First-principles data

Within rVV10+SOC, the (1 0 0) BaGa surface [I4/mmm, no. 139] (film thickness 7.3 Å) (remark: doubtful: it includes the strain energy of another functional's geometry) is found to have a surface formation energy of 0.71 J m-2. CuAg$_{3}$Cd$_{2}$Ge$_{2}$S$_{4}$Se$_{4}$ [C2, no. 5] was studied in PBEsol+D3 (remark: doubtful: the gap is so narrow that the bands may be crossed or inverted), where its calculated band-gap energy equals 0.12 eV. Nb substituting for Hf (5-fold site) in Hf3S4Te2 [C2/m] (1 in 9) was studied in HSE06+D3(BJ), where its DOS near E$_{F}$ (about ±0.4 eV) equals 0.197 states/eV per atom. Substitutional carbon on the nitrogen site (site 6 of 7) in In$_{4}$Ga$_{3}$N$_{7}$ [Cm, no. 8] (1 out of 21) was studied in DFT-HSE06, where its substitutional energy equals 3.40 eV. Sc$_{3}$PdGa$_{2}$ [P4/mmm, no. 123] was studied in r2SCAN+D3(BJ), where its DOS near E$_{F}$ (about ±0.4 eV) equals 0.500 states/eV per atom. Within DFT-r2SCAN, Au substituting for Cu in PdCuF6 [R-3] (1 in 4) is found to have a highest spin magnetic moment among all atomic sites of 0.841 Bohr magnetons. Mg$_{6}$Y$_{6}$Rh$_{2}$Ag$_{2}$ZnAu [P$\bar{6}$, no. 174] was studied in PET-MAD-S 1.6 (machine-learned potential), where its elastic-constant Debye temperature T$_{D}$ equals 244.8 K. Within r2SCAN+rVV10, substitutional sulfur on the selenium site (site 2 of 4) in TaWSe$_{2}$Te$_{2}$ [P3m1, no. 156] (1 out of 12) is found to have a lattice constant a of 3.486 Å, a cell parameter along the c axis of 27.15 Å, an average distance from the impurity site to the 3 nearest atoms of 2.474 Å and a volume change per atom of -0.536 %. the (1 1 0) Ti$_{5}$Pd$_{3}$ surface [P4/mmm, no. 123] (film thickness 4.1 Å) was studied in DFT-HSE06, where its calculated band-gap energy equals 0.00 eV. MgPt3 [Cmmm] was studied in PET-OMat-S (machine-learned potential), where its compression modulus equals 178 GPa. ScNbB$_{3}$ [Cmcm, no. 63] was studied in PET-MAD-S 1.6 (machine-learned potential), where its lowest zone-center optical phonon frequency (negative if imaginary) equals 157.2 1/cm. Within DFT-PBEsol, a neutral W vacancy in NbWMo2 [P4/mmm] (32-atom cell, from the pure elements) is found to have a formation energy E$_{f}$ of 4.50 eV. Within WC, the (0 1 0) scandium(III) sulfide surface [C2/c, no. 15] (film thickness 21.7 Å) (remark: doubtful: it includes the strain energy of another functional's geometry) is found to have a surface formation energy of 0.52 J m-2. Within DFT-r2SCAN, a neutral C interstitial in Sr3LaPt8 [Cm] (36-atom cell) is found to have a largest host-atom relaxation distance of 0.348 Å. Within HSE03, Cd$_{6}$S$_{4}$TeSe [C2, no. 5] (remark: doubtful: it includes the strain energy of another functional's geometry) is found to have a mixing energy relative to Cd$_{3}$S$_{2}$Se and Cd$_{3}$S$_{2}$Te in the C2/c structure of 2.074 meV/atom. Within MACE-MPA-0 (machine-learned potential), the (0 1 0) Li$_{5}$NBr$_{2}$ surface [Immm, no. 71] (film thickness 6.0 Å) is found to have a surface formation energy of 0.29 J m-2.